Computed values

rev-vdW-DF2 gives the reaction MoO2Br2* → MoOBr2* + O* on Mo(110) precovered with 5.3 Br per nm² (1.12 nm² cell) (remark: the saddle has no imaginary mode on a rigid slab; the layer rearranges into a higher form than its reference, and a lower one may exist) a dTS(Mo-O), breaking bond of 2.94 Å, a Bader charge on the adsorbate in the transition state (net) of -2.24 e and a ΔZPE‡ (forward) of -0.01 eV.
rev-vdW-DF2 gives the reaction MoOBr3* → MoBr3* + O* on Si-terminated tetragonal MoSi2(112) (remark: the saddle has no imaginary mode on a rigid slab; the saddle is mainly another motion than the bond's breaking; further bonds break past the saddle) a dTS(Mo-O), breaking bond of 2.96 Å, a Bader charge on the adsorbate in the transition state (net) of -2.63 e and a ΔZPE‡ (forward) of 0.00 eV.
rev-vdW-DF2 gives surface decomposition of MoOI* to MoI* + O* on the Si termination of Mo3Si(110) a dTS(Mo-O), breaking bond of 2.43 Å, a transition-state imaginary-mode wavenumber with immobile slab atoms, sign dropped of 38 cm⁻¹, a Bader charge on the adsorbate in the transition state (net) of -1.19 e and a ΔZPE‡ (forward) of -0.02 eV.
rev-vdW-DF2 gives the surface reaction MoOBr2(ads) → MoBr2(ads) + O(ads) on the Mo/N-terminated (001) plane of β-Mo2N a dTS(Mo-O), breaking bond of 3.54 Å, a transition-state imaginary-mode wavenumber with immobile slab atoms, sign dropped of 92 cm⁻¹, a Bader charge on the adsorbate in the transition state (net) of -1.35 e and a ΔZPE‡ (forward) of -0.03 eV.